DFT results

Zr on Ge(001) by r2SCAN => interface energy per unit area -2.04 J/m²
ZrPtGe(100)/CoPt(001) interface by r2SCAN+rVV10 => work of separation 4.64 J/m², minimum interfacial distance 2.60 Å, contact potential difference V_CPD -1.60 eV
BiInO3(010) contacted by Na(110) by r2SCAN+rVV10 with HSE06 band edges (remark: this method failed a lab check: a barrier's change between two metals on one substrate) => n-type Schottky barrier height 1.22 eV, p-type Schottky barrier height 2.62 eV
Ar(100)/BaSi2O5(100) interface by r2SCAN+rVV10 => work of separation 0.107 J/m², minimum interfacial distance 3.53 Å, dipole-induced potential shift at the interface 0.0305 eV
GaAs1−xSbx (x = 0.625)/Al0.6875Ga0.3125As0.4375Sb0.5625 heterostructure on InAs(001) by HSE06 with spin–orbit coupling => conduction band offset ΔEc (positive if lower in GaAs0.375Sb0.625) 0.571 eV, valence band offset ΔEv (positive if lower in Al0.6875Ga0.3125As0.4375Sb0.5625) 0.354 eV, computed band gap of GaAs0.375Sb0.625 0.310 eV, computed band gap of Al0.6875Ga0.3125As0.4375Sb0.5625 1.24 eV
Zr2SnC MAX phase by r2SCAN+rVV10 => work of adhesion to Zn(0001) (r2SCAN+rVV10) 3.01 J/m², Wad/W_coh with Zn(0001) (r²SCAN+rVV10) 2.533
rhombohedral GeTe(11-20)/Ba2TiO4(10-1) junction by r2SCAN+rVV10 with HSE06 band edges => valence band offset ΔEv (positive if lower in Ba2TiO4) 3.39 eV, conduction band offset ΔEc (positive if lower in Ba2TiO4) -1.67 eV
WSe2/PtS2 heterobilayer by r2SCAN+rVV10 => interlayer binding energy 16.0 meV/Å^2, interlayer spacing 3.48 Å, interface dipole (ID) -0.0691 eV